DFT results

ScSb3Se4Te2 (Pm), atomically thin sheet, 1 monolayer | LDA (remark: doubtful: it includes the strain energy of another functional's geometry) | formation energy: -0.51 eV per atom
Nb2Mo3S7Se3 (Cm), sheet, 1 layer | PET-MAD-S 1.6 (machine-learned potential) (remark: doubtful: it includes the strain energy of another functional's geometry) | formation energy: -1.01 eV per atom
RuRb2Cl5Br (I4mm) | WC (remark: doubtful: it includes the strain energy of another functional's geometry) | formation energy: -1.42 eV per atom
La4Zn2In (R-3m) | r2SCAN | formation energy: -0.31 eV per atom
LiNbO3-type SnZnO3 | RPA@r2SCAN (remark: doubtful: it includes the strain energy of another functional's geometry) | formation energy: -1.83 eV per atom
La4Se7S (P1) | MS1 (remark: doubtful: it includes the strain energy of another functional's geometry) | formation energy: -1.87 eV per atom
MoWS3Se (Pmc21) | optB88-vdW (remark: doubtful: it includes the strain energy of another functional's geometry) | formation energy: -0.90 eV per atom
CaAgF3 (R3c) | PBEsol | formation energy: -2.65 eV per atom
MnTi5Cr2Zr4 (Amm2) | PET-OMat-S (machine-learned potential) | formation energy: 0.02 eV per atom
Ga3TeSeS (Cm) | PET-OMAD-S+D3(BJ) (machine-learned potential) | formation energy: -0.47 eV per atom
SnHgAg2S2Se2 (Fmm2) | r2SCAN | formation energy: -0.30 eV per atom
Ta2ScLaO8 (P2) | MACE-MPA-0 (machine-learned potential) | formation energy: -3.36 eV per atom
PdPtSc2 (Fm-3m) | r2SCAN | formation energy: -1.15 eV per atom
GaAlIn6As2Sb6 (Cm) | PET-MAD-S 1.6 (machine-learned potential) | formation energy: -0.25 eV per atom
PdPt2Se6 (P-31m) | PET-OMAD-S (machine-learned potential) (remark: doubtful: it includes the strain energy of another functional's geometry) | formation energy: -0.38 eV per atom
LaTaO4 (Cmc21) | r2SCAN | formation energy: -3.56 eV per atom
Mo2SeTe3 (C2/m) | r2SCAN+rVV10 | formation energy: -0.40 eV per atom
La2SeF2Cl2 (R-3m) | rVV10 | formation energy: -3.17 eV per atom
TiHf2Se6 (P-31m), atomically thin sheet, 1 monolayer | MS1 (remark: doubtful: it includes the strain energy of another functional's geometry) | formation energy: -1.29 eV per atom
Sr6N2OF3 (C2/m) | MS1 (remark: doubtful: it includes the strain energy of another functional's geometry) | formation energy: -2.10 eV per atom
MoNbS3Se (Pm), atomically thin sheet, 1 monolayer | r2SCAN+D3(BJ) | formation energy: -0.99 eV per atom
Ni3Pt4Mo2 (C2/m) | HSE06 (remark: doubtful: it includes the strain energy of another functional's geometry) | formation energy: -0.22 eV per atom
Sc3Y5As4P4 (C2/m) | HSE06 | formation energy: -1.74 eV per atom
CrTi2Zr2N5 (I4mm) | PET-OMat-S (machine-learned potential) (remark: not the ground state) | formation energy: -1.47 eV per atom
VSn2Se6 (R-3), sheet, 1 layer | LDA (remark: not the ground state; doubtful: it includes the strain energy of another functional's geometry) | formation energy: -0.32 eV per atom
AuNb2 (P4/nmm) | PBEsol | formation energy: -0.13 eV per atom
GaNa3H6 (Fm-3m) | r2SCAN | formation energy: -0.10 eV per atom
Sn3Pd12W (P4/mmm) | LDA (remark: doubtful: it includes the strain energy of another functional's geometry) | formation energy: -0.40 eV per atom
ZrMgO3 (I4/mcm) | PBEsol | formation energy: -2.86 eV per atom
beta′-MoO3 (P21/c) | SCAN+rVV10 (remark: doubtful: it includes the strain energy of another functional's geometry) | formation energy: -2.15 eV per atom; vs lab value: MoO3 (orthorhombic, Pnma): formation enthalpy -745 kJ/mol (298 K)
LiKBr2 (Cmcm) | r2SCAN | formation energy: -1.96 eV per atom
GaAlZr6N2 (Amm2) | MACE-MPA-0 (machine-learned potential) | formation energy: -1.03 eV per atom